First-principles data

P21/c-phase ZrO₂ with 6.25% of cation sites Gd, 6.25% of cation sites Sc and 3.12% of O sites vacant to compensate charge, stress-free, Zr₂₈Gd₂Sc₂O₆₂ SQS supercell, one configuration by HSE06 (remark: not checked against measurements) => shortest pseudocubic lattice parameter 5.184 Å, intermediate pseudo-cubic cell parameter 5.204 Å, long-axis lattice parameter of the pseudocubic cell 5.326 Å
W(CH₃NCH₂)* dissociation to W* + CH₃NCH₂* over the Si-terminated tetragonal WSi₂(112) slab by harmonic transition-state theory on RPBE//rev-vdW-DF2 (remark: an earlier saddle may be higher) => log10 of the rate constant of the forward reaction in s⁻¹ at 200 °C -4.4, log10 of the rate constant of the forward reaction in s⁻¹ at 300 °C -1.3, log10 of the rate constant of the forward reaction in s⁻¹ at 400 °C 0.9
decomposition of chemisorbed or physisorbed CH₂NH to surface-bound CHNH and H on Al/Ir-terminated IrAl(110) by rev-vdW-DF2 (remark: not checked against measurements) => reaction energy at infinite separation of the adsorbed species -0.30 eV
gaseous B(SiMe3)Cl2, name: dichloro(trimethylsilyl)borane by ωB97M-V without VV10//ωB97X-D3(BJ) => magnitude of the dipole moment 1.50 D
Si₂H₆ adsorbate on Si-terminated NbSi₂(101̄2) bearing 5.2 I atoms nm⁻², in-plane cell area 1.53 nm² by optB88-vdW//rev-vdW-DF2 (remark: a rough estimate, and no saddle) => energy barrier for the molecule to penetrate the adlayer, relative to the gas phase 0.27 eV
initially bare amorphous Al2O3, after adsorbing 9.9 HF per nm², removal of one surface atom as H2O(g), 1.11 nm² cell by rev-vdW-DF2//r2SCAN+rVV10 (remark: not checked against measurements; a rebuilt layer, which a real surface needn't reach; an upper bound; one patch of a glass that a learned potential made; the slab may be too thin) => ΔE_removal at the most favorable site found, with any ligands drawn from the surface 0.85 eV
bare Ru(0001), reaction C6H13S* → C6H13* + S* at a full inhibitor layer of hexanethiol (bound by HexSH → C6H13S* + ½ H2; 5.7 per nm²), 1.57 nm² cell by RPBE//r2SCAN+rVV10 (remark: r2SCAN+rVV10 missed its lab check on layers' densities and losses) => kinetic barrier 0.89 eV
Si(110), with one H on each top Si atom, C atom (in C5H9O2; bonded to H, O and 2 C) of reacted acetylacetone (enol) (turned into C5H9O2 (with H from the slab, on Si)), coverage 0.80 per nm² by HSE06 ΔSCF on r2SCAN+rVV10 geometries (remark: not checked against measurements; other products may be lower) => E_B(C 1s) − E_B(C 1s of Hacac gas, site bonded to O and 2 C with heavy atoms at 1.25, 1.43 and 1.50 Å) -1.89 eV
fluorinated β-Ga₂O₃ (010) surface with an F coverage of 11.6 nm⁻², reaction Ga* + 3 F* + 2 Ga(NMe2)3(g) → Ga vacancy + 3 GaF(NMe2)2(g) at a top Ga atom (originally bonded to 3 F and 2 O), surface area of 1.37 nm² per cell by ωB97M-V//r2SCAN+rVV10 (remark: r2SCAN+rVV10 missed its lab check on which materials etch; the surface is metastable, as it has a lower form) => overall reaction energy, normalized per atom removed 4.23 eV
bare W(110), surface W atom (bonded to 10 W, and to C of the adsorbate; 0.1 Å above the adsorbate-free surface's top heavy atom; one of 2 alike) beside reacted CO2 (split into CO (on W) and O (on W)), coverage 0.88 per nm² by r2SCAN+rVV10 (remark: other products may be lower) => shortest W–W bond length 2.71 Å, longest W–W bond length 3.19 Å, interatomic distance of the W-C bond (substrate to adsorbate) 1.99 Å
gaseous dimethyl disulfide (Me2S2), C atom (bonded to 3 H and S; one of 2 alike), molecule in vacuo by PBEsol ΔSCF on r2SCAN+rVV10 geometries => C 1s binding energy (referenced to the vacuum level, calibrated to one measured line) 291.08 eV, C 1s BE shift from C with 4 bonded H neighbors in CH₄ vapor 0.24 eV
molybdenum silicide (MoSi₂) in I4/mmm, (001) facet, outer planes as cut: Si/Mo/Si/Si at depths of 0.0/1.3/2.6/3.9 Å, axes: 3.2 × 3.2 × 7.9 Å by RPBE//rev-vdW-DF2 (remark: not checked against measurements) => surface energy γ 2.18 J/m^2
amorphous InGaZnO₄ quenched at 270 K/ps, O atom (bonded to 1 Ga and 2 Zn; 3.46 Å from the defect) at an O vacancy (charge +2; the missing O was bonded to 3 In and 1 Zn; nearest metals In at 1.8 Å, Zn at 2.2 Å, In at 2.4 Å, In at 2.6 Å and Zn at 3.3 Å) by HSE06 on r2SCAN geometries (remark: such values missed their lab check; a learned potential made the glass; includes a lasting rearrangement of the glass) => NQCC C_Q for ¹⁷O 5.13 MHz
gaseous ZrCl4(PH3), name: tetrachloro(phosphine)zirconium by ωB97M-V without VV10//ωB97X-D3(BJ) (remark: not checked against measurements) => mean static electronic polarizability volume α′ 18.9 Å^3
polar o-HfO₂ co-doped on the cation sublattice with Y (6.25%) and Ta (6.25%), film orientation (001), 0% biaxial strain, Hf₂₈Y₂Ta₂O₆₄ simulation cell, one quasi-random structure by r2SCAN+rVV10 => crystallographic density 10.223 g/cm3, effective IR-active phonon frequency 306 1/cm
adsorbed HfBr₄ on a dried amorphous SiO₂ surface having strained, exposed Si atoms and 1.4 free OH groups per nm², coverage 0.69 per nm², reacted: split into HfBr3 (on O and Si) and Br (on Si), 1 Br-Hf bond opened by rev-vdW-DF2//r2SCAN+rVV10 (remark: the same calculation in r2SCAN+rVV10 missed its lab check; one small patch, and a learned potential made the glass; the surface is metastable, as it has a lower form; other products may be lower) => adsorption energy with surface reaction, referenced to the gas-phase molecule (exothermic negative) -3.15 eV
BN in F-43m, C on B's site next to interstitial H, in its lowest form at each charge by r2SCAN (remark: not checked against measurements) => trap level E_t − E_v (+/0) 2.10 eV, pressure derivative of the (+1/0) level position above the valence-band maximum 4 meV/GPa, pressure coefficient of the (+1/0) transition level relative to the conduction band, as depth below the CBM 0 meV/GPa
gaseous ScO(OH), name: hydroxooxoscandium by binary-encounter-Bethe (BEB) theory on Hartree-Fock orbitals with an ωB97M-V threshold (remark: not checked against measurements; Hartree-Fock's electronic state may differ from DFT's) => total electron-impact ionization cross section at 10 eV 0.103 Å², total electron-impact ionization cross section at 12 eV 0.622 Å², total electron-impact ionization cross section at 15 eV 1.69 Å², total electron-impact ionization cross section at 20 eV 3.31 Å², total electron-impact ionization cross section at 30 eV 5.37 Å², total electron-impact ionization cross section at 50 eV 7.13 Å²
monoclinic HfO₂ in P2₁/c, missing oxygen atom, charge +2, on the O site with 3 Hf at 2.04 to 2.14 Å, atom: Hf with 6 O at 2.02 to 2.19 Å, 2.3 Å from the defect by r2SCAN ΔSCF (remark: such values missed their lab check, which had only other elements; the frozen core may make Hf's shifts 10 to 20% too large) => binding-energy shift of the Hf 4f photoemission peak from its position in the defect-free material 0.61 eV, initial-state component of the hafnium 4f XPS chemical shift, referenced to the defect-free host 0.60 eV, final-state relaxation contribution to the Hf 4f BE shift from the perfect-lattice value 0.01 eV
Mg-doped antipolar orthorhombic Pbca HfO₂ with 3.12% Mg on the cation sites and 1.56% charge-compensating O vacancies on the O sites, +1% biaxial strain relative to the polar phase's (001) plane, lowest-energy orientation for this phase, one Hf₃₁MgO₆₃ SQS cell by r2SCAN (remark: not checked against measurements) => shortest pseudocubic lattice parameter 4.975 Å, intermediate pseudo-cubic cell parameter 5.078 Å, long-axis lattice parameter of the pseudocubic cell 5.291 Å
4H-CSi, silicon interstitial, 4H polytype, charge -2, C1 symmetry, local vibrational mode: the 3rd highest of 4 found about its light atoms, in a phonon gap by PBEsol at r2SCAN's lattice (remark: its lab check passed, but had no case like this; further local modes may be missing) => harmonic vibrational frequency 696 1/cm
FSG (SiOF) with 7 at.% F (modeled as Si₃₆F₈O₆₈), one H2 molecule by transition-state theory on r2SCAN on r2SCAN+rVV10 geometries (remark: not checked against measurements; the glass is a bond-switching model; uncertain by an order of magnitude or more; a real film may be far more permeable) => log10 P (P in mol m⁻¹ s⁻¹ Pa⁻¹, dilute gas, 25 °C, median of 5 cells) -18.8, log10 P (P in mol m⁻¹ s⁻¹ Pa⁻¹, dilute gas, 200 °C, median of 5 cells) -16.5, log10 P (P in mol m⁻¹ s⁻¹ Pa⁻¹, dilute gas, 400 °C, median of 5 cells) -15.3, log10 P (P in mol m⁻¹ s⁻¹ Pa⁻¹, dilute gas, 900 °C, median of 5 cells) -14.0
antipolar orthorhombic (Pbca) Hf0.5Zr0.5O2 with Be on 3.12% of the cation sites and compensating vacancies on 1.56% of the O sites, stress-free, one quasi-random Zr16Hf15BeO63 cell by LDA (remark: not checked against measurements) => relative energy with respect to the ferroelectric Pca2_1 phase -7.3 meV per formula unit
GaP in F-43m, interstitial Ni at the P core of the 30° Shockley partial, Burgers vector 1/6⟨112⟩, line along ⟨110⟩, glide plane (111), core structure: glide set, with its core atoms paired along the line, one defect per 15.4 Å of line by dielectric-dependent r2SCAN hybrid on r2SCAN geometries (remark: the same calculation in r2SCAN missed its lab check in Si; includes the potential of a charged line, which depends on the cell) => E_b to the dislocation (E_b > 0 attractive), E_F at midgap, q_core = -1, q_bulk = 0 1.02 eV